Simulation summary

## perovskite SrTiO₃ with 3 Sr replaced by Ba in a supercell of 4 formula units, lowest arrangement found, (111) film at 0% biaxial strain, space group Pm
r2SCAN+rVV10 results
remark: not checked against measurements; for one orientation of the dopants
effective coordination number of Sr: 11.7
largest displacement of Sr from its ideal site: 0.13 Å
mean bond length of Ti: 1.955 Å
shortest bond of Ti: 1.879 Å
effective coordination number of Ti: 5.4
largest displacement of Ti from its ideal site: 0.17 Å

## monoclinic (P21/c) ZrO2 with Sr on 3.12% of the cation sites and compensating vacancies on 1.56% of the O sites, clamped to the polar phase's (001) plane at +3% biaxial strain, in its own lowest orientation, one quasi-random Zr31SrO63 cell
r2SCAN+rVV10 results
effective coordination number of Sr: 5.7
mean bond length of Sr: 2.402 Å
effective coordination number of Zr: 6.5
mean bond length of Zr: 2.143 Å
effective coordination number of O: 3.4
mean bond length of O: 2.148 Å

## P21/c monoclinic phase of ZrO₂ with Sr dopants at 6.25% of cation sites and charge-neutralizing O vacancies at 3.12% of sites, epitaxially strained to the (001) plane of the polar phase at +2% biaxial strain, in its own lowest-energy orientation, single Zr₃₀Sr₂O₆₂ SQS
r2SCAN+rVV10 results
remark: the monoclinic phase is strongly distorted
effective coordination number of Sr: 5.7
mean bond length of Sr: 2.398 Å
effective coordination number of Zr: 6.4
mean bond length of Zr: 2.135 Å
effective coordination number of O: 3.3
mean bond length of O: 2.142 Å

## polar orthorhombic (Pca21) ZrO₂ with Sr on 3.12% of the cation sites and Mo on 3.12% of the cation sites, unstressed, disorder represented by a single Zr₃₀SrMoO₆₄ quasirandom cell
r2SCAN+rVV10 results
effective coordination number of Sr: 6.8
mean bond length of Sr: 2.389 Å
effective coordination number of Zr: 6.6
mean bond length of Zr: 2.144 Å
effective coordination number of Mo: 5.8
mean bond length of Mo: 1.953 Å